Computed values

RbCu2PaS4 (001) (C2/m)
functional: r²SCAN
surface energy: 0.18 J/m2

Al3VO6 (100) (C2)
functional: r2SCAN+U
surface energy: 2.11 J/m2

Y2Co3GaO8 (P-1)
functional: r²SCAN
shear modulus: 61 GPa
Young's modulus: 163 GPa

Cd3SnTe5 (P1)
functional: r2SCAN+rVV10
formation energy: -0.38 eV/atom

K4Pt3Bi2 (P-62m)
functional: r²SCAN
bulk modulus: 49 GPa

OsRh2Pt (I4/mmm)
functional: r²SCAN
density: 17.39 g/cm³
energy above competing phases: 57 meV/atom
cohesive energy: 6.13 eV/atom
states at Fermi level: 0.92 per eV per atom

BaSrH4 (P4/mmm)
functional: r²SCAN
shear modulus: 22 GPa
Young's modulus: 53 GPa

Li4Cu2Zn7Al4Se16 (I-42m), (211) surface
functional: r²SCAN
surface energy: 0.56 J/m2